Calculated properties

[DFT (PBE)] rhombohedral H2ZrMoO6 (No. 148): electron effective mass = 0.65 m₀
[WC] α-tellurium dioxide: electron effective mass = 0.88 m₀
[DFT (PBEsol)] rhombohedral Li2TaNbO6 (No. 148): electron effective mass = 0.61 m₀
[DFT (PBEsol)] AsNbO4 (Pna21) (remark: doubtful): electron effective mass = 2.78 m₀
[DFT (PBEsol)] tetragonal HfO2 (hafnium oxide) (No. 136), same cell size and shape as TiO2: electron effective mass = 0.55 m₀
[PBE+U] rhombohedral Li2HfMoO6 (No. 148): electron effective mass = 0.66 m₀
[GLLB-SC] hexagonal TiSiC2 (No. 186): electron effective mass = 0.47 m₀
[DFT (PBEsol)] BAlAsN (P3m1): electron effective mass = 0.25 m₀
[rev-vdW-DF2] trigonal K2Pb2PSb (No. 156): electron effective mass = 0.34 m₀
[DFT (r2SCAN)] monoclinic In5P2As3 (No. 5): electron effective mass = 0.03 m₀
[PBE+D3(BJ)] monoclinic Mo4SSe7 (No. 6), -1.5% equibiaxial strain in (001) (remark: doubtful): electron effective mass = 0.47 m₀
[mBJ] orthorhombic magnesium silicon nitride: electron effective mass = 0.39 m₀
[DFT (PBEsol)] CsCl-type cesium bromide: electron effective mass = 0.30 m₀
[RPBE] triclinic Si2As3PO14 (No. 1), (001) plane strained biaxially by +2%, remaining dimensions unchanged: electron effective mass = 0.46 m₀
[PW91] monoclinic PbZn3Se2Te2 (No. 8): electron effective mass = 0.19 m₀
[GFN1-xTB (tight binding)] hexagonal WMoSe4 (No. 187) (remark: doubtful): electron effective mass = 1.06 m₀
[BLYP] rhombohedral ZnScGaO4 (No. 160): electron effective mass = 0.36 m₀
[DFT (PBEsol)] rhombohedral ScInGa2O6 (No. 146), (0001) plane strained biaxially by +2.25%, remaining dimensions unchanged: electron effective mass = 0.27 m₀
[DFT (r2SCAN)] SnCS4 (C2/m) (remark: doubtful): electron effective mass = 0.77 m₀
[DFT (r2SCAN)] trigonal Ga2AlAs3 (No. 156), same cell size and shape as Ga2AlP3: electron effective mass = 0.34 m₀
[DFT (PBEsol)] rhombohedral Y2ScGaN4 (No. 166): electron effective mass = 0.30 m₀
[DFT (PBE)] trigonal Cu2ScGaO4 (No. 164): electron effective mass = 0.48 m₀
[DFT (PBE)] monoclinic In2GaAlN4 (No. 8): electron effective mass = 0.11 m₀
[WC] marcasite iron disulfide (No. 58), -1.5% equibiaxial strain in (001): electron effective mass = 1.47 m₀